Calculated properties

Al adatom on a freestanding GaTe monolayer by HSE (remark: the same atoms are lower as another defect; not checked against measurements) -> binding energy of the free neutral atom to the sheet (positive if bound) 0.89 eV